DFT results

CHGNet 0.3.0 (machine-learned potential) gives CaGa2P2 (P63/mmc) (+0.8% biaxial strain in the (0001) plane) an energy difference ΔE with respect to the unstrained lattice of 0.657 meV per atom and a mean in-plane stress σ_∥ (positive = tensile) of 0.583 GPa.